First-principles data

At the optB88-vdW//rev-vdW-DF2 level, single-atom Cl adsorbate on the Rh(100) facet (remark: the same calculation in rev-vdW-DF2 missed its lab check) shows an energy of adsorption (negative = exothermic) of -3.75 eV and a formation energy with HCl(g) and H2(g) as reference states of -1.55 eV. At the HSE06 on r2SCAN geometries level, an O atom (bonded to 2 Ga and 2 Zn; 3.71 Å from the defect) at interstitial H (charge +1; as a hydroxyl; nearest metals Ga at 2.4 Å, Ga at 2.5 Å, Zn at 2.6 Å, Zn at 2.7 Å and Ga at 2.9 Å) in amorphous 1:3:6 indium-gallium-zinc oxide (remark: such values missed their lab check; a learned potential made the glass) shows a C_Q (e²qQ/h) of ¹⁷O of 3.95 MHz.